Calculated properties

When MnSbTe₄ in #12 is calculated with HSE, the calculated band gap is 0.00 eV.
When rubidium europium iodide (Rb₂EuI₄) in #55 is calculated with HSE, the calculated band gap is 3.42 eV.
When the Hf-Ni-Zn compound HfNi₂Zn in #225 is calculated with r²SCAN, the calculated band gap is 0.00 eV.
When praseodymium yttrium vanadium oxide (PrY₃V₄O₁₆) in #21 is calculated with HSE (remark: 4f levels left out), the calculated band gap is 4.49 eV.